{"formula": "gallium aluminum nitride Ga7AlN8", "sg": "Cm, monoclinic", "case": "uniaxial strain ε = -0.5% along [010]", "xc": "HSE06@PBE", "calculated smallest direct gap [eV]": 3.210}